{"compound": "AlB₂(11-20)", "space_group": "P6/mmm", "system": "slab thickness = 7.5 Å", "method": "DFT-LDA", "density of states within about 0.2 eV of the Fermi energy [states/eV per atom]": 0.176}
{"compound": "MoNbN₂(11-20)", "space_group": "P3m1", "system": "slab thickness = 5.8 Å", "method": "GGA-PBE", "density of states within about 0.2 eV of the Fermi energy [states/eV per atom]": 0.708}
{"compound": "AuLi₃(110)", "space_group": "Fm-3m", "system": "slab thickness = 11.0 Å", "method": "GGA-PBE", "density of states within about 0.2 eV of the Fermi energy [states/eV per atom]": 0.394}
{"compound": "B2 AlRu", "space_group": "Pm-3m", "system": "(110) surface, 10.6 Å film", "method": "r²SCAN", "density of states within about 0.2 eV of the Fermi energy [states/eV per atom]": 0.930}